First-principles data

Zn4CsP2As (P4/mmm), Al_Zn, site fraction 1/16 / r²SCAN / cell length a: 4.148 angstrom / c: 10.36 angstrom / average bond length at the dopant site (8 nearest neighbors): 2.730 angstrom / volume change per atom: 0.748 %
orthorhombic Pt3Si, (100) slab, 13.8 Å thick film / r²SCAN / calculated band gap: 0.00 eV
Hg2Sn4Se3Te3 (Pm) / HSE / mass per unit volume: 6.648 g/cc / mean nearest-neighbor separation: 2.803 angstrom / cell length a: 7.672 angstrom / unit cell dimension b: 4.429 angstrom / c: 11.28 angstrom / ∠(a, c) of the conventional cell: 102.9 deg
Ni3CoFe2 (Cmmm), (100) slab, 5.2 Å thick film / GGA-PBEsol / workfunction: 4.82 eV
SnPd7Sb2 (I4/mmm), v_Pd (q = 0) (10-fold site), 30-site supercell / r²SCAN / mean outward NN displacement Δr around the defect: -0.042 angstrom / maximum host-atom displacement Δr_max: 0.111 angstrom
Pb4Ru2CaSrO12 (P-1) / r²SCAN / Ca–neighbour distance averaged over the 6 closest atoms: 2.382 angstrom
GaFe3, film, in (10-10) orientation,, roughly 13 angstroms thick / HSE / magnetic moment: 2.02 μB per atom
GaIn2P3 (Pmn21), Si_Ga, site fraction 1/4 / HSE / calculated width of the largest electronic gap close to EF: 1.172 eV / calculated gap between the highest occupied and lowest unoccupied levels: 0.000 eV
Al4Mo (Cm) / r2SCAN+SOC / average DOS within approximately ±0.4 eV of the Fermi level: 0.326 states/eV per atom
SrCuGaSi2 (I-4m2), neutral Ga vacancy, 25-atom cell / r2SCAN-L / average DOS within approximately ±0.4 eV of the Fermi level: 0.261 states/eV per atom
Sc4BBi2 (I4/mmm), (001) surface, 15.0 Å film / HISS+SOC (remark: doubtful: it includes the strain energy of another functional's geometry) / surface formation energy: 0.54 J/m²
Pd3Se (Cmcm), Br_Se, site fraction 1/8 / HSE / substitution energy: 1.34 eV